DFT results

K₂Ba₂BiSb (#115), (100)-plane biaxial strain: -2.25% / r2SCAN+D3(BJ)-ATM / elastic strain energy 5.300 meV per atom / mean in-plane stress (negative in compression) -0.817 GPa
hcp aluminum, uniaxial [0001] strain of +1.6% / MS2 (remark: doubtful) / elastic strain energy 1.570 meV per atom
Ta7Pt (I4/mmm), -1% uniaxial strain along [100] / EAM (force field) / elastic strain energy 0.999 meV per atom / uniaxial tensile stress (negative in compression) -1.775 GPa
MoTe2 (P-6m2), +3% biaxial strain in the (0001) plane, other dimensions held / r2SCAN+rVV10 / elastic strain energy 20.89 meV per atom / mean in-plane stress (negative in compression) 3.840 GPa